| Crystal | Method | Isotropic Migdal–Eliashberg critical temperature [K] |
|---|---|---|
| TiMn2 Laves phase | isotropic Eliashberg theory in PBEsol | 12.6 |